Simulation summary

Calculations on gaseous CHF2CN (name: difluoroacetonitrile) with ωB97X-D3(BJ) yield a Hirshfeld charge q(F) per atom of -0.07 e, a Hirshfeld partial charge on the CH unit of 0.26 e, a Hirshfeld charge of the C atom with no attached H of 0.07 e and a q_Hirshfeld(N) of -0.18 e.